First-principles data

| Formula | Case | Method | Remark | Result |
|---|---|---|---|---|
| HF(ads) → F(ads) + H(ads) on Al₃Ta(110) (Al termination) with 17.2 F nm⁻² preadsorbed | surface cell area 1.4 nm² | optB88-vdW//rev-vdW-DF2 | the same calculation in rev-vdW-DF2 missed its lab check on clean surfaces' barriers; the surface itself rearranges; the layer rearranges into a lower form than its reference; the layer has a lower arrangement that the search missed; counts from the reactant's rearranged layer; the top may be too high, as its layer is in a higher form than the reactant's; may include a further rebuilding of the surface; the layer is metastable | activation barrier from the adsorbed reactant 1.32 eV; reverse activation barrier from the separately adsorbed products 2.41 eV |
| the reaction Mo(N(CH3)2)4* → Mo(CH3NCH2)(N(CH3)2)3* + H* on Si-terminated tetragonal MoSi2(112) precovered with 19.4 Mo per nm² | 1.65 nm² cell | rev-vdW-DF2 | this method missed its lab check on clean surfaces' barriers | activation barrier from the adsorbed reactant 0.27 eV; energy of the transition state relative to the gas-phase reactant -4.86 eV |